Simulation summary

With PBEsol, we obtain for CsKNH5 [Cm] (remark: doubtful) a hole effective mass (harmonic mean over directions) of 6.532 m_0.

With r2SCAN+D3(BJ), we obtain for Al$_5$InGa$_2$Te$_4$Se$_4$ [Pm] a hole effective mass (harmonic mean over directions) of 0.356 m_0 and an energy relative to the composition-weighted average of In$_3$GaTe$_2$Se$_2$ and Al$_3$GaTe$_2$Se$_2$ in their R3m forms of -1.611 meV/atom.

Calculations on a sheet of HfSnS4 [C2/c] (2 layers) with WC yield a hole effective mass (harmonic mean over directions) of 0.407 m_0.

With revTPSS, we obtain for BiSbGe$_2$O$_7$ [C2] a hole effective mass (harmonic mean over directions) of 1.468 m_0.

Calculations on InAl4GaSe5S [Cm] with r2SCAN+D3(BJ) yield a hole effective mass (harmonic mean over directions) of 0.467 m_0 and an energy relative to the composition-weighted average of InGa$_5$Se$_5$S and InAl$_5$Se$_5$S in their Cm forms of -10.95 meV/atom.

Calculations on Cd$_2$GeTe$_4$ [I$\bar{4}$2m] with AM05 (remark: doubtful) yield a hole effective mass (harmonic mean over directions) of 0.586 m_0.

Calculations on HfTiSnSe$_2$S$_4$ [Cm] with r2SCAN+D3(BJ) yield a hole effective mass (harmonic mean over directions) of 0.492 m_0 and an energy relative to the composition-weighted average of HfTiSnS$_6$ and HfTiSnSe$_6$ in their Cm forms of -16.20 meV/atom.

With SCAN, we obtain for RaCa$_2$Sb$_2$ [P$\bar{3}$m1] a hole effective mass (harmonic mean over directions) of 0.545 m_0.

Calculations on Zn$_6$GeO$_8$ [Fm$\bar{3}$m] with LDA yield a hole effective mass (harmonic mean over directions) of 0.795 m_0.

With BEEF-vdW, we obtain for Pb$_2$Sn$_2$SeTe$_3$ [C2/m] (remark: doubtful) a hole effective mass (harmonic mean over directions) of 0.082 m_0.

With PBEsol, we obtain for Cs3RbTeSSe4 [Cm] a hole effective mass (harmonic mean over directions) of 1.680 m_0 and an energy relative to the composition-weighted average of Rb$_4$TeSSe$_4$ and Cs$_4$TeSSe$_4$ in their Cm forms of 6.099 meV/atom.

Calculations on InAl$_3$SbAs$_3$ [P1] with HSE06 yield a hole effective mass (harmonic mean over directions) of 0.226 m_0 and an energy relative to the composition-weighted average of InAl$_3$Sb$_4$ and InAl$_3$As$_4$ in their Cm forms of 21.24 meV/atom.